compound & case & functional & remark & result \\
\hline
W-site Ta in free-standing 2H-WS$_2$ single layer & - & HSE06 & such sites, shapes and spins missed their lab check & net spin moment (charge -1) 0.0 μB; distance from the Ta atom to its nearest neighbour, S (charge -1) 2.44 Å; Bader charge of the Ta atom (charge -1) 1.85 e \\
vacancy on an inner site of S in free-standing monolayer TiS3 & - & HSE06 & the same atoms are lower as another defect; the spin is unsure; a carrier spreads over the cell; such sites, shapes and spins missed their lab check & net spin moment (charge 0) 2 μB \\
SiO$_2$ on (001)-oriented Si (structure model 3) & Si dangling bond (backed by three Si, a centre of the Pb family) near the interface, 0.9 Å from interface 1 on the Si side & HSE06 & one site in one model & net spin moment (charge state -1) 0.00 μB; length of the Si atom's shortest bond, to Si (charge state -1) 2.311 Å; intrinsic atomic orbital (IAO) charge of the Si atom (charge state -1) -0.32 e \\
B-site Zn substitutional in a freestanding hexagonal BN sheet & - & HSE06 & such sites, shapes and spins missed their lab check & net spin moment (charge -1) 0.0 μB; distance from the Zn atom to its nearest neighbour, N (charge -1) 1.84 Å; Bader charge of the Zn atom (charge -1) 1.13 e \\
interstitial O near the interface of amorphous HfO2 on amorphous In3GaZn2O8 & 5.8 Å into the amorphous In3GaZn2O8 from interface 2, bonded to 1 O at charge +2, bonded to 1 Ga + 2 In + 1 Zn at charge -2 & HSE06 & one site in one model; the defect moves or rebonds away from this site & net spin moment (charge state -1) 1 μB; length of the O atom's shortest bond, to Ga (charge state -1) 1.963 Å; intrinsic atomic orbital (IAO) charge of the O atom (charge state -1) -0.90 e; largest Hirshfeld spin of one atom, on O (charge state -1) 0.48 μB \\
Se adsorbed on free-standing single-layer 2H-WSe$_2$ & - & HSE06 & such sites, shapes and spins missed their lab check & net spin moment (charge 0) 0.0 μB; net spin moment (charge -1) 1 μB \\
an O vacancy with added N near the interface of amorphous Al2O3 on amorphous InGa3Zn2O8 & 0.7 Å into the amorphous Al2O3 from interface 1 & HSE06 & one site in one model & net spin moment (charge state 0) 1 μB; length of the N atom's shortest bond, to Al (charge state 0) 1.848 Å; intrinsic atomic orbital (IAO) charge of the N atom (charge state 0) -0.77 e; largest Hirshfeld spin of one atom, on N (charge state 0) 0.72 μB \\
interstitial H near the interface of HfO2 on Si(001) & 0.9 Å into the Si from interface 1, the upper (001) face of Si against HfO2, bonded to 1 O at charge +1, bonded to 1 Si at charge -1 & HSE06 & one site in one model & net spin moment (charge state 0) 1 μB; length of the H atom's shortest bond, to Si (charge state 0) 1.526 Å; intrinsic atomic orbital (IAO) charge of the H atom (charge state 0) -0.17 e; largest Hirshfeld spin of one atom, on Si (charge state 0) 0.32 μB \\
O vacancy near the Al$_2$O$_3$/As-terminated In$_{0.5}$Ga$_{0.5}$As(001) interface & 2.8 Å into the amorphous Al2O3 from interface 1, the upper As-terminated (001) face of In0.5Ga0.5As against Al2O3, at a site bonded to 3 Al & HSE06 & one site in one model & net spin moment (charge state 0) 0.00 μB; shortest distance across the vacancy, Al-Al (charge state 0) 2.66 Å \\
H interstitial defect in the vicinity of the orthorhombic Hf$_{0.5}$Zr$_{0.5}$O$_2$(100)/a-SiO$_2$ interface & 2.7 Å from interface 2 in a-SiO$_2$, bonded to 1 O for q = +1 and to 1 Si + 1 Zr for q = -1 & HSE06 & one site in one model; its depth differs with its charge & net spin moment (charge state +1) 0.00 μB; length of the H atom's shortest bond, to O (charge state +1) 0.964 Å; intrinsic atomic orbital (IAO) charge of the H atom (charge state +1) 0.40 e \\
isolated Ca atom dissolved in a-SiOₓ of composition x = 1.5 & total cell charge +2, mean over cells of the lowest-energy site & r2SCAN & the glass is a bond-switching model & net spin moment 0 μB \\
an O vacancy near the interface of amorphous Al2O3 on amorphous In3GaZn2O8 & 5.2 Å into the amorphous Al2O3 from interface 1, at a site bonded to 4 Al & HSE06 & one site in one model & net spin moment (charge state +2) 0.00 μB; shortest distance across the vacancy, Al-Al (charge state +2) 2.93 Å \\